Simulation summary

[r2SCAN+rVV10] Sr2CaI6, substitutional sulfur on the iodine site (next to 2 Ca and 1 Sr) in a sheet, on 1 of 18 sublattice sites: electron affinity = 5.41 eV